DFT results

## 62.4SiO2·15.6B2O3·16.2ZnO·5.8CaO glass
r²SCAN+rVV10 results
remark: a learned potential made the glass
longitudinal speed of sound: 4.90 km/s
transverse speed of sound: 2.85 km/s

## amorphous InGaZnO4, Ir on In's site, mean over sites
HSE results
remark: this method failed its lab check; a learned potential made the glass
effective correlation energy U (charge +1): 0.87 eV
effective correlation energy U (charge 0): 1.31 eV
effective correlation energy U (charge -1): 0.06 eV